Simulation summary

| Formula | Case | Theory | Remark | Result |
|---|---|---|---|---|
| Si40O40N18C10H14 model of amorphous SiOCN with 11 at.% hydrogen | reaction Si-C + HCl → Si-Cl + H-C of one molecule with one Si-C bond, at one 2.02 Å bond picked as typical, with the attacked Si bonded to 2 O and 2 C, and the leaving C to 4 Si at angles of 100°, 110° and 122° to the bond, with the molecule beside it, before it reacts | r²SCAN+rVV10 | the glass is a bond-switching model | Bader charge on Si at the site of attack 2.96 e; Bader charge q(C) of the leaving atom -2.73 e; partial charge (Bader) on the molecule's Cl -0.53 e; QTAIM charge of the transferred H atom 0.48 e |
| amorphous MgSiO3 network | reaction Si-O + HBr → Si-Br + H-O of one molecule with one Si-O bond, at one 1.64 Å bond picked for a low transition state, with the attacked Si bonded to 4 O, and the leaving O to 2 Si and 1 Mg at angles of 124° and 130° to the bond, with the molecule beside it, before it reacts | r²SCAN+rVV10 | a learned potential made the glass; other bonds change too | Bader charge on Si at the site of attack 3.24 e; Bader charge q(O) of the leaving atom -1.67 e; partial charge (Bader) on the molecule's Br -0.63 e; QTAIM charge of the transferred H atom 0.55 e |